the reaction Ru(C6H6)(chd)* + O* → Ru(cyclo[CH2CHCHCHCHCH])(C6H6)* + OH* on Ru(0001) precovered with 5.0 O per nm², 1.59 nm² cell, chd: 1,3-cyclohexadiene by rev-vdW-DF2 (remark: this method missed its lab check on clean surfaces' barriers) -> activation barrier from the separately adsorbed reactants 1.75 eV
reaction Al(N(CH3)2)* + H* → Al* + HN(CH3)2* on Al-terminated RuAl(100) by r²SCAN+rVV10//rev-vdW-DF2 (remark: the same calculation in rev-vdW-DF2 missed its lab check) -> activation barrier from the separately adsorbed reactants 1.70 eV
Langmuir–Hinshelwood step cyclo[CH(O)CH2CH2CHCHCH2CH2CH](a) + O(a) → cyclo[C(O)CH2CH2CHCHCH2CH2CH](a) + OH(a) over Cu(111) by RPBE//rev-vdW-DF2 -> activation barrier from the separately adsorbed reactants 1.09 eV
reaction MoCl5* + SiH3* → MoCl4* + SiH3Cl* on Si-terminated hexagonal MoSi2(10-11) by r²SCAN+rVV10//rev-vdW-DF2 (remark: the same calculation in rev-vdW-DF2 missed its lab check; the surface itself rearranges; close to its periodic image, so may depend on the cell's size; only an estimate, as no saddle converged) -> activation barrier from the separately adsorbed reactants 1.37 eV
Ni(tmeda)Cl2 + Al(C2H5)3 → Ni(tmeda)Cl + Al(C2H5)3Cl with each species adsorbed on Al/Ni-terminated NiAl(110), tmeda: tetramethylethylenediamine by r²SCAN+rVV10//rev-vdW-DF2 (remark: the same calculation in rev-vdW-DF2 missed its lab check; only an estimate, as no saddle converged; further bonds break past the saddle) -> activation barrier from the separately adsorbed reactants 0.60 eV
Ir(CH2CHCH2)* + O* → Ir* + CH2CH(CH2)O* on Ir(211) by r²SCAN+rVV10//rev-vdW-DF2 (remark: the same calculation in rev-vdW-DF2 missed its lab check; the saddle is only one stage's, and another may be higher; DFT didn't follow the whole path) -> activation barrier from the separately adsorbed reactants 2.60 eV
the reaction Co(Me-amd)* + H* → Co* + HMe-amd* on Co(0001), HMe-amd: N,N'-dimethylacetamidine, Me-amd: N,N'-dimethylacetamidinate by RPBE//rev-vdW-DF2 (remark: the saddle is only one stage's, and another may be higher; DFT didn't follow the whole path) -> activation barrier from the separately adsorbed reactants 1.98 eV
step in which adsorbed MoOCl4 and adsorbed B react to give adsorbed MoOCl3 and adsorbed BCl on Mo(321) by RPBE//rev-vdW-DF2 (remark: a much lower path may exist; only an estimate, as no saddle converged; further bonds break past the saddle) -> activation barrier from the separately adsorbed reactants 1.73 eV
H2_ads + O_ads -> OH_ads + H_ads on t-WSi2(112) (Si-terminated) by RPBE//rev-vdW-DF2 (remark: the surface itself rearranges) -> activation barrier from the separately adsorbed reactants 0.83 eV
Langmuir–Hinshelwood step H2O* + O* → 2 OH* on the Si termination of Mo5Si3(110) by rev-vdW-DF2 (remark: this method missed its lab check) -> activation barrier from the separately adsorbed reactants 0.42 eV
the reaction CH2C(O)CHCCHCH* + O* → CH2C(O)CHCCHC* + OH* on Rh(111) by RPBE//rev-vdW-DF2 -> activation barrier from the separately adsorbed reactants 1.60 eV
the reaction Ta(N(CH3)2)3(NH2)* + H* → Ta(N(CH3)2)2(NH2)* + HN(CH3)2* on N-terminated ε-TaN(10-11) by RPBE//rev-vdW-DF2 -> activation barrier from the separately adsorbed reactants 1.99 eV
AlCl3* + ScBr3* → AlBrCl3* + ScBr2* step on the (111) surface of Al3Sc with mixed Al/Sc termination by RPBE//rev-vdW-DF2 (remark: only an estimate, as no saddle converged; further bonds break past the saddle; the top lies below the separated reactants or products) -> activation barrier from the separately adsorbed reactants 0.79 eV
formation of HCl* and OH* from H2O* and Cl* on the Si-terminated (011) facet of IrSi (unit cell with b < a < c) by RPBE//rev-vdW-DF2 (remark: only an estimate, as no saddle converged) -> activation barrier from the separately adsorbed reactants 0.54 eV
the reaction Al(C2H5)3Cl* + Ti(N(CH3)2)2Cl* → Ti(N(CH3)2)2(C2H5)Cl* + Al(C2H5)2Cl* on Al-terminated Al3Ti(110) by rev-vdW-DF2 (remark: this method missed its lab check; only an estimate, as no saddle converged) -> activation barrier from the separately adsorbed reactants 1.07 eV
reaction Co(EtCp)* + H* → Co* + EtCpH* on Al/Co-terminated CoAl(110), EtCpH: 1-ethylcyclopentadiene by optB88-vdW//rev-vdW-DF2 (remark: the same calculation in rev-vdW-DF2 missed its lab check; the saddle is only one stage's, and another may be higher; DFT didn't follow the whole path) -> activation barrier from the separately adsorbed reactants 2.06 eV